NiGe on GaAs(001) by r2SCAN => interfacial energy 1.24 J m-2
Pt(111) on top of KTaO<sub>3</sub>(110) by r2SCAN+rVV10 (remark: this method failed a lab check: a work of adhesion's change between two substrates) => ideal work of separation 0.940 J m-2, adhesion work (no more than twice the surface energy of the metal) 0.945 J m-2, contact angle (CA) 123 degrees
AsBr3Ca3 (Pm-3m) by HSE06 => valence-band N<sub>v</sub>*K* at the HSE06 level 1.8, smallest principal hole effective mass (HSE06) 0.53 mₑ, largest eigenvalue of the HSE06 hole effective mass tensor 0.53 mₑ, minimum same-k energy spacing between the topmost valence band and the next near the valence band maximum in HSE06 0.00 eV, assured valence-band Fermi surface complexity factor N<sub>v</sub>*K* from HSE06 1.8, assured DOS mass m<sub>d</sub>* for holes from HSE06 0.77 mₑ
orthorhombic Cd<sub>4</sub>Te<sub>3</sub>Se (Pmm2) by HSE06 with spin-orbit coupling where it matters, over all directions => average electron effective mass 0.11 mₑ
Fm-3m BaO(100) on Pnma SrSnO3(010) by r2SCAN+rVV10 => ideal work of separation 3.09 J m-2, shortest distance across the interface 2.08 Å, dipole potential step across the interface -2.19 eV
Re/Si(111) contact by r2SCAN => interfacial energy 0.977 J m-2
film of Ni<sub>3</sub>Ti on a-Al<sub>2</sub>O<sub>3</sub> by r2SCAN with HSE06 band edges (remark: a learned potential made the glass; doubtful) => Schottky barrier to the valence band 4.20 eV
cubic PbS(100) on a rock-salt NiO(100) substrate by r2SCAN+rVV10 => ideal work of separation 0.967 J m-2, shortest distance across the interface 2.62 Å, dipole potential step across the interface -0.754 eV